With r²SCAN+rVV10, we obtain for La$_5$S$_2$Se$_5$ (C2/m, No. 12) a volume of 29 Å³ per atom. With r2SCAN, we obtain for Ag$_2$F$_6$NaRh (R-3, No. 148) a nearest neighbours (Rh–F) of 1.98 Å, a nearest neighbours (Na–F) of 2.24 Å and a nearest neighbours (Ag–F) of 2.36 Å. Calculations on InTi$_3$ (I4/mmm, No. 139) with r2SCAN yield an interband ε2 (0.5 eV) of 47, an interband ε2 (0.75 eV) of 36, an interband ε2 (1 eV) of 35, an interband ε2 (1.25 eV) of 32, an interband ε2 (1.5 eV) of 29 and an interband ε2 (2 eV) of 24. With r2SCAN, we obtain for Rh3Zn2Ga (P4/mmm) an interband ε2 (3 eV) of 12 and an interband ε2 (5 eV) of 4.5. With r²SCAN+rVV10, we obtain for CuGaMnTe$_4$ (P4$_1$22, No. 91) a field gradient Vzz (Cu) of 0.50 ×10²¹ V/m², a field gradient's asymmetry (Cu) of 0.35, a quadrupole coupling size (Cu) of 2.65 MHz, a highest NQR line (Cu) of 1.35 MHz, a field gradient Vzz (Mn) of -0.27 ×10²¹ V/m² and a field gradient's asymmetry (Mn) of 0.02. With r2SCAN, we obtain for Ge$_2$IrSc (Immm, No. 71) a states at the Fermi level of 0.34 per eV per atom. With r2SCAN, we obtain for MgRh$_5$Zr$_6$ (Immm, No. 71) an interband ε2 (0.5 eV) of 123, an interband ε2 (0.75 eV) of 66, an interband ε2 (1 eV) of 42, an interband ε2 (1.25 eV) of 31, an interband ε2 (1.5 eV) of 22 and an interband ε2 (2 eV) of 16. Calculations on CaGa$_2$O$_4$ (monocalcium gallate) (Pbcm, No. 57) with r2SCAN yield a calculated band gap of 3.2 eV. With r2SCAN, we obtain for Cu$_4$LaY$_3$ (P4/mmm, No. 123) an interband ε2 (3 eV) of 11 and an interband ε2 (5 eV) of 8.9. Calculations on CuNbO$_3$ (C2/m, No. 12) with r²SCAN shifted to the HSE06 gap yield a refractive index at 589 nm (along b) of 2.46, a refractive index at 589 nm (at 40° from a) of 2.56 and a refractive index at 589 nm (at 39° from c) of 2.76. With r2SCAN, we obtain for Ba2HgF6 (Immm) an energy of formation of -3.3 eV per atom. With r2SCAN, we obtain for LaZrPd2 (P4/mmm) a volume of 22 Å³ per atom.